Relaxed structures from a DFT study of the aqueous half-reaction [WOF4(OH)]⁻ + e⁻ ⇌ [WOF4(OH)]²⁻

They can include metastable forms and fragments. Learned potentials proposed many of the starting structures.

A dissolved species (4 F, 1 H, 2 O and 1 W atoms, charge -2, doublet), relaxed in B3LYP-D4 in a continuum of water:
8
pbc="F F F"
W 0.255 -0.207 0.104
F 1.79 -1.204 -0.764
F 1.56 1.054 0.924
F 0.509 0.948 -1.562
F -1.045 -1.186 -1.046
O -1.188 1.065 0.627
O 0.18 -1.316 1.451
H -2.062 0.846 0.266

A dissolved species with 12 outer waters (4 F, 25 H, 14 O and 1 W atoms, charge -2, doublet), relaxed in B3LYP-D4 in a continuum of water:
44
pbc="F F F"
W -0.638 -1.424 -0.353
F 0.29 -2.541 -1.746
F 1.139 -0.742 0.202
F -0.397 -0.015 -1.914
F -2.361 -1.745 -1.289
O -1.459 0.1 0.645
O -0.789 -2.696 0.809
H -2.393 0.277 0.398
O 3.423 2.008 -0.08
H 3 2.154 0.8
H 2.662 2.062 -0.706
O 0.253 -0.669 -4.477
H 0.021 -0.459 -3.547
H 0.058 0.145 -4.963
O -4.003 0.418 -0.618
H -3.536 1.029 -1.234
H -3.725 -0.462 -0.935
O 1.994 2.37 2.284
H 1.141 2.526 1.819
H 1.919 1.435 2.589
O 1.589 -0.317 2.894
H 1.517 -0.55 1.946
H 0.65 -0.226 3.176
O -2.345 1.86 -2.335
H -2.008 2.682 -1.947
H -1.617 1.213 -2.209
O -1.147 -0.019 3.33
H -1.321 0.084 2.357
H -1.495 0.783 3.748
O 1.104 2.282 -1.599
H 0.714 1.414 -1.823
H 0.58 2.551 -0.812
O 4.468 -0.526 -0.087
H 4.099 0.393 -0.089
H 5.427 -0.406 -0.142
O -0.342 2.576 0.758
H -0.768 1.678 0.732
H -1.061 3.202 0.93
O -1.854 -2.729 3.447
H -1.694 -1.77 3.575
H -1.516 -2.876 2.541
O 0.023 -5.246 -1.719
H 0.126 -4.271 -1.753
H 0.272 -5.549 -2.604

A dissolved species with 12 outer waters (4 F, 25 H, 14 O and 1 W atoms, charge -2, doublet), relaxed in B3LYP-D4 in a continuum of water:
44
pbc="F F F"
W 1.627 0.607 -0.91
F 2.421 -0.26 -2.531
F 3.413 0.522 -0.031
F 2.42 2.25 -1.804
F 0.005 1.032 -1.977
O 0.936 1.836 0.499
O 1.046 -0.918 -0.255
H 1.494 1.984 1.3
O -0.362 4.186 -0.214
H 0.163 3.404 0.083
H -1.155 3.765 -0.605
O 1.376 -2.047 2.261
H 1.207 -1.703 1.355
H 0.582 -1.807 2.762
O -1.433 -3.991 0.445
H -0.789 -3.852 -0.286
H -1.639 -3.071 0.711
O -3.611 -4.279 -1.248
H -3.459 -5.044 -1.824
H -2.862 -4.293 -0.603
O -1.665 -1.163 0.453
H -0.718 -1.107 0.205
H -1.819 -0.308 0.912
O -1.593 1.403 1.417
H -1.716 1.821 2.281
H -0.649 1.573 1.157
O 0.117 -3.124 -1.769
H 0.572 -2.405 -1.285
H -0.718 -2.699 -2.068
O -2.415 -1.868 -2.159
H -2.927 -2.685 -1.977
H -2.264 -1.489 -1.264
O 1.346 4.694 -2.36
H 1.813 3.839 -2.267
H 0.682 4.642 -1.634
O 3.51 -0.275 2.583
H 3.603 -0.053 1.633
H 2.771 -0.927 2.59
O 2.358 2.199 2.858
H 1.724 2.225 3.59
H 2.768 1.298 2.902
O -2.322 2.276 -1.158
H -2.291 1.99 -0.221
H -1.547 1.822 -1.548
